compound & case & functional & remark & result \\
\hline
gaseous Al(MeCp) & 10 Pa in 100 Pa of N2 & unimolecular rate theory on CCSD(T)//PBE0-D3(BJ) & the same calculation in ωB97M-V missed its lab check on main-group rates & log k upper limit (base 10, k in s⁻¹) for total one-step unimolecular decomposition at 100 °C -35.4; log k upper limit (base 10, k in s⁻¹) for total one-step unimolecular decomposition at 200 °C -24.3; log k upper limit (base 10, k in s⁻¹) for total one-step unimolecular decomposition at 300 °C -17.0; log k upper limit (base 10, k in s⁻¹) for total one-step unimolecular decomposition at 400 °C -11.9; lower-limit temperature for total one-step unimolecular decomposition at 0.01 s⁻¹ 745 °C \\
gaseous CH3C(CH2)NCCH2 & 10 Pa in 100 Pa of N2 & unimolecular rate theory on PBE0-D3(BJ) & the same calculation in ωB97M-V missed its lab check on main-group rates; faster routes may be missing & log k upper limit (base 10, k in s⁻¹) for total one-step unimolecular decomposition at 100 °C -19.4; log k upper limit (base 10, k in s⁻¹) for total one-step unimolecular decomposition at 200 °C -11.1; log k upper limit (base 10, k in s⁻¹) for total one-step unimolecular decomposition at 300 °C -5.8; log k upper limit (base 10, k in s⁻¹) for total one-step unimolecular decomposition at 400 °C -2.1; lower-limit temperature for total one-step unimolecular decomposition at 0.01 s⁻¹ 405 °C \\
gaseous CH3CCCCH & 10 Pa in 100 Pa of N2 & unimolecular rate theory on ωB97M-V//PBE0-D3(BJ) & this method missed its lab check on main-group rates; faster routes may be missing & log k upper limit (base 10, k in s⁻¹) for total one-step unimolecular decomposition at 100 °C -34.4; log k upper limit (base 10, k in s⁻¹) for total one-step unimolecular decomposition at 200 °C -23.5; log k upper limit (base 10, k in s⁻¹) for total one-step unimolecular decomposition at 300 °C -16.4; log k upper limit (base 10, k in s⁻¹) for total one-step unimolecular decomposition at 400 °C -11.4; lower-limit temperature for total one-step unimolecular decomposition at 0.01 s⁻¹ 730 °C \\
gaseous Ru(CH2CHCHCH2)(CO)3 & 10 Pa in 100 Pa of N2 & unimolecular rate theory on ωB97M(2)//PBE0-D3(BJ) & the same calculation in ωB97M-V missed its lab check on main-group rates & log k upper limit (base 10, k in s⁻¹) for total one-step unimolecular decomposition at 100 °C -6.0; log k upper limit (base 10, k in s⁻¹) for total one-step unimolecular decomposition at 200 °C -0.8; log k upper limit (base 10, k in s⁻¹) for total one-step unimolecular decomposition at 300 °C 2.5; log k upper limit (base 10, k in s⁻¹) for total one-step unimolecular decomposition at 400 °C 4.7; lower-limit temperature for total one-step unimolecular decomposition at 0.01 s⁻¹ 170 °C \\
gaseous NbOCl3 & 10 Pa in 100 Pa of N2 & unimolecular rate theory on ωB97M-V//PBE0-D3(BJ) & this method missed its lab check on main-group rates & log k upper limit (base 10, k in s⁻¹) for total one-step unimolecular decomposition at 100 °C -42.6; log k upper limit (base 10, k in s⁻¹) for total one-step unimolecular decomposition at 200 °C -30.3; log k upper limit (base 10, k in s⁻¹) for total one-step unimolecular decomposition at 300 °C -22.4; log k upper limit (base 10, k in s⁻¹) for total one-step unimolecular decomposition at 400 °C -17.0 \\
gaseous SiH3OC(CF3)(CHC(CF3)(O)) & 10 Pa in 100 Pa of N2 & unimolecular rate theory on ωB97M(2)//PBE0-D3(BJ) & the same calculation in ωB97M-V missed its lab check on main-group rates; faster routes may be missing & log k upper limit (base 10, k in s⁻¹) for total one-step unimolecular decomposition at 100 °C -8.8; log k upper limit (base 10, k in s⁻¹) for total one-step unimolecular decomposition at 200 °C -3.6; log k upper limit (base 10, k in s⁻¹) for total one-step unimolecular decomposition at 300 °C -0.2; log k upper limit (base 10, k in s⁻¹) for total one-step unimolecular decomposition at 400 °C 2.1; lower-limit temperature for total one-step unimolecular decomposition at 0.01 s⁻¹ 245 °C \\
gaseous cyclo[C(CCH)CHCHCHCHCH] & 10 Pa in 100 Pa of N2 & unimolecular rate theory on r2SCAN-D4//PBE0-D3(BJ) & the same calculation in ωB97M-V missed its lab check on main-group rates; faster routes may be missing & log k upper limit (base 10, k in s⁻¹) for total one-step unimolecular decomposition at 100 °C -45.5; log k upper limit (base 10, k in s⁻¹) for total one-step unimolecular decomposition at 200 °C -32.2; log k upper limit (base 10, k in s⁻¹) for total one-step unimolecular decomposition at 300 °C -23.5; log k upper limit (base 10, k in s⁻¹) for total one-step unimolecular decomposition at 400 °C -17.4 \\
gaseous CoH(PF3)4 & 10 Pa in 100 Pa of N2 & unimolecular rate theory on r2SCAN-D4//PBE0-D3(BJ) & the same calculation in ωB97M-V missed its lab check on main-group rates & log k upper limit (base 10, k in s⁻¹) for total one-step unimolecular decomposition at 100 °C -9.8; log k upper limit (base 10, k in s⁻¹) for total one-step unimolecular decomposition at 200 °C -3.3; log k upper limit (base 10, k in s⁻¹) for total one-step unimolecular decomposition at 300 °C 0.9; log k upper limit (base 10, k in s⁻¹) for total one-step unimolecular decomposition at 400 °C 3.8; lower-limit temperature for total one-step unimolecular decomposition at 0.01 s⁻¹ 225 °C \\
gaseous MoF4 & 10 Pa in 100 Pa of N2 & unimolecular rate theory on r2SCAN-D4//PBE0-D3(BJ) & the same calculation in ωB97M-V missed its lab check on main-group rates & log k upper limit (base 10, k in s⁻¹) for total one-step unimolecular decomposition at 100 °C -47.0; log k upper limit (base 10, k in s⁻¹) for total one-step unimolecular decomposition at 200 °C -33.6; log k upper limit (base 10, k in s⁻¹) for total one-step unimolecular decomposition at 300 °C -25.0; log k upper limit (base 10, k in s⁻¹) for total one-step unimolecular decomposition at 400 °C -19.1 \\
gaseous CHCCHCCHCHO & 10 Pa in 100 Pa of N2 & unimolecular rate theory on PBE0-D3(BJ) & the same calculation in ωB97M-V missed its lab check on main-group rates; faster routes may be missing & log k upper limit (base 10, k in s⁻¹) for total one-step unimolecular decomposition at 100 °C -22.5; log k upper limit (base 10, k in s⁻¹) for total one-step unimolecular decomposition at 200 °C -13.7; log k upper limit (base 10, k in s⁻¹) for total one-step unimolecular decomposition at 300 °C -8.0; log k upper limit (base 10, k in s⁻¹) for total one-step unimolecular decomposition at 400 °C -4.0; lower-limit temperature for total one-step unimolecular decomposition at 0.01 s⁻¹ 465 °C \\
gaseous CuF & 10 Pa in 100 Pa of N2 & unimolecular rate theory on PBE0-D3(BJ) & the same calculation in ωB97M-V missed its lab check on main-group rates & log k upper limit (base 10, k in s⁻¹) for total one-step unimolecular decomposition at 100 °C -46.8; log k upper limit (base 10, k in s⁻¹) for total one-step unimolecular decomposition at 200 °C -35.5; log k upper limit (base 10, k in s⁻¹) for total one-step unimolecular decomposition at 300 °C -28.1; log k upper limit (base 10, k in s⁻¹) for total one-step unimolecular decomposition at 400 °C -22.9 \\
gaseous CH2CHNCH2 & 10 Pa in 100 Pa of N2 & unimolecular rate theory on PBE0-D3(BJ) & the same calculation in ωB97M-V missed its lab check on main-group rates; faster routes may be missing & log k upper limit (base 10, k in s⁻¹) for total one-step unimolecular decomposition at 100 °C -31.8; log k upper limit (base 10, k in s⁻¹) for total one-step unimolecular decomposition at 200 °C -21.2; log k upper limit (base 10, k in s⁻¹) for total one-step unimolecular decomposition at 300 °C -14.5; log k upper limit (base 10, k in s⁻¹) for total one-step unimolecular decomposition at 400 °C -9.8; lower-limit temperature for total one-step unimolecular decomposition at 0.01 s⁻¹ 705 °C \\